Simulation summary

When the magnesium-hydrogen pair (Mg_Hf–H_i) in monoclinic hafnium dioxide (net spin 1 μB at charge 0 and 0 μB at charge -1) is calculated with DFT-HSE06 (remark: one charge is never the lowest (negative U); the host also self-traps holes; from an extrapolated curve; such barriers missed their lab check, and real ones can be far lower), the classical barrier to hole trapping by the defect in charge state -1, from configuration-coordinate curves is 0.07 eV and the Marcus barrier for hole capture in charge state -1 is 0.10 eV.